Calculated properties

Gd2Ni2O5 (space group P4/mmm); r2SCAN+U; computed least direct gap 1.71 eV
NiZrSnS$_{3}$ (space group P2$_{1}$/m, No. 11); r2SCAN+rVV10; computed least direct gap 0.35 eV; computed band gap with spin-orbit coupling 0.32 eV
AgIn$_{2}$AsSe$_{2}$ (space group I$\bar{4}$m2, No. 119); r2SCAN+rVV10; computed least direct gap 0.05 eV
Rb2CaMgBr6 (space group Fm-3m); r2SCAN+rVV10; computed least direct gap 4.80 eV
Zn$_{3}$BeS$_{4}$ (space group I$\bar{4}$2m, No. 121); DFT-r2SCAN; computed least direct gap 3.37 eV
Y$_{2}$Cu(SO$_{4}$)$_{2}$(TeO$_{3}$)$_{2}$ (space group P$\bar{1}$, No. 2); DFT-r2SCAN; computed least direct gap 1.69 eV; computed band gap with spin-orbit coupling 1.68 eV
Cu2MgSnSe4 (space group I-4); DFT-r2SCAN; computed least direct gap 0.27 eV; computed band gap with spin-orbit coupling 0.24 eV
C$_{8}$H$_{7}$EuO$_{9}$S (space group P$\bar{1}$, No. 2); r2SCAN+rVV10; computed least direct gap 0.62 eV
Ba$_{5}$Hf$_{4}$S$_{13}$ (space group I4/mmm, No. 139); r2SCAN+rVV10; computed least direct gap 1.27 eV; computed band gap with spin-orbit coupling 0.89 eV
Sr4NiO6 (space group R-3c); r2SCAN+U; computed least direct gap 1.77 eV
Bi$_{2}$Fe$_{4}$O$_{9}$ (space group Pbam, No. 55); r2SCAN+U; computed least direct gap 2.61 eV; computed band gap with spin-orbit coupling 2.54 eV; vs experiment: band gap = 2.1 eV (approximate value); Bi2Fe4O9 (Pbam): smallest direct gap = 2.8 eV (film, optical)
Ba$_{4}$Ti$_{3}$O$_{10}$ (space group Fmm2, No. 42); DFT-r2SCAN; computed least direct gap 2.98 eV
GeTe$_{0.25}$Se$_{0.75}$ (space group Pnma, No. 62), random-alloy phase; DFT-HSE06; computed least direct gap 1.18 eV
LiSc$_{2}$I$_{6}$ (space group P$\bar{1}$, No. 2); r2SCAN+rVV10; computed least direct gap 0.47 eV; computed band gap with spin-orbit coupling 0.43 eV
Ge$_{4}$Se$_{3}$S (space group P$\bar{1}$, No. 2); r2SCAN+rVV10; computed least direct gap 1.11 eV
LiCaTmF$_{6}$ (space group P4$_{2}$nm, No. 102); DFT-r2SCAN (remark: 4f levels left out); computed least direct gap 7.85 eV
As$_{2}$Se$_{3}$ (space group P2$_{1}$/m, No. 11); r2SCAN+rVV10; computed least direct gap 0.75 eV; vs experiment: As2Se3 (phase not stated): smallest direct gap = 2.0 eV (single crystal, 300 K, optical absorption)
Zn$_{2}$Ge$_{3}$O$_{8}$ (space group P4$_{3}$32, No. 212); DFT-r2SCAN; computed least direct gap 3.37 eV
BaCaSbI (space group R$\bar{3}$m, No. 166); r2SCAN+rVV10; computed least direct gap 2.18 eV; computed band gap with spin-orbit coupling 1.95 eV